DFT results

Compound  Space group  System  Method  Remark  Surface energy [J/m2]
CoPt2  I41/amd  (110) surface, 4.0 Å film  MEAM (force field)  -  2.29
(100)-oriented Fe$_{2}$PdNi$_{2}$ surface  P4/mbm  10.1 Å slab  EAM (force field)  -  1.44
Pt2AgB  R3m  (11-20) surface, 9.1 Å film  HISS  doubtful: it includes the strain energy of another functional's geometry  1.44
ThCr2Si2-type BaRu2As2  I4/mmm  (101) surface, 11.8 Å film  PET-OMat-S (machine-learned potential)  -  1.12
Ti2TaMo6  C2/m  (100) surface, 7.7 Å film  HSE06  doubtful: it includes the strain energy of another functional's geometry  3.07
(11-20)-oriented InGaTe surface  P3m1  6.2 Å slab  TM  doubtful: it includes the strain energy of another functional's geometry  0.36
(100)-oriented TiCo$_{2}$Al$_{2}$ surface  I4mm  11.2 Å slab  HSE06  doubtful: it includes the strain energy of another functional's geometry  1.12
(100)-oriented SrAu$_{2}$AgGe surface  Imm2  8.8 Å slab  PBEsol  -  0.88
(010)-oriented La$_{6}$GeTe$_{5}$ surface  C2/m  20.2 Å slab  r2SCAN  -  0.68
(11-20)-oriented AuInBi surface  P3m1  9.4 Å slab  r2SCAN  -  0.52
(11-20)-oriented LaAuAs surface  P3m1  8.8 Å slab  PET-OMAD-S (machine-learned potential)  -  0.75
(11-20)-oriented RbBrF$_{2}$ surface  R-3m  4.6 Å slab  HSE06  -  0.11
(010)-oriented MnPt$_{2}$Zn$_{8}$ surface  Immm  7.0 Å slab  PBEsol  not the ground state  1.07
(11-20)-oriented Cr$_{4}$GeC$_{2}$As surface  P-6m2  7.3 Å slab  HSE06  doubtful: it includes the strain energy of another functional's geometry  1.68
(101)-oriented Ti$_{3}$TaMn$_{2}$ surface  P4/mmm  11.3 Å slab  PBEsol  -  2.56
(001)-oriented Co$_{5}$Pt$_{2}$ surface  C2/m  11.4 Å slab  N12  doubtful: it includes the strain energy of another functional's geometry  2.40
(100)-oriented Cd$_{2}$SnGeAs$_{4}$ surface  I-42m  14.7 Å slab  PBEsol  -  0.65
(010)-oriented Nb$_{4}$Ni surface  Fmmm  8.6 Å slab  MACE-MPA-0 (machine-learned potential)  -  2.00
(110)-oriented ordered Ga$_{0.7}$Al$_{0.3}$ surface  C2/m  3.8 Å slab  r2SCAN  -  0.69
(110)-oriented ZrAuGa surface  F-43m  13.2 Å slab  PET-OMat-S (machine-learned potential)  -  1.68
(001)-oriented Au$_{5}$Ag$_{6}$Sn surface  Immm  18.4 Å slab  PET-MAD-S 1.6 (machine-learned potential)  -  1.06
Ca2V2O7  C2/m  (110) surface, 16.7 Å film  HSE06  -  0.51
ZrAu2Al  Fm-3m  (110) surface, 9.3 Å film  r2SCAN+SOC  -  1.37
La2AgSn2  P4/mbm  (100) surface, 7.6 Å film  PBEsol  -  0.99
(10-11)-oriented Ir$_{3}$Sn$_{4}$ surface  R-3m  7.1 Å slab  HSE06  doubtful: it includes the strain energy of another functional's geometry  1.08
(100)-oriented Ba$_{4}$BiI$_{5}$ surface  Immm  10.3 Å slab  r2SCAN+SOC  doubtful: it includes the strain energy of another functional's geometry  0.35
(010)-oriented Ti$_{3}$Cu$_{2}$Al$_{4}$ surface  C2/m  8.5 Å slab  HSE06  doubtful: it includes the strain energy of another functional's geometry  1.81
(10-10)-oriented Sc$_{3}$Pd$_{2}$Zn$_{3}$ surface  P-62m  11.9 Å slab  PBEsol  -  1.69
YAu2Ga2  P4/nmm  (100) surface, 4.3 Å film  HISS  doubtful: it includes the strain energy of another functional's geometry  1.10
(001)-oriented wolframite InNbO$_{4}$ surface  -  5.1 Å slab  r2SCAN  doubtful: it includes the strain energy of another functional's geometry  1.26
(010)-oriented SrBiO$_{2}$Br surface  P2$_{1}$/m  10.6 Å slab  r2SCAN  -  0.53
CdSn4Se5  I4/m  (110) surface, 13.2 Å film  PBEsol  -  0.30